First-principles data

La2Pb2S3OCl2 (Pm, monoclinic) / DFT (LDA) (remark: doubtful: it includes the strain energy of another functional's geometry) / energy relative to the composition-weighted average of LaPbO2Cl and LaPbS2Cl in their P21/m forms 23.12 meV/atom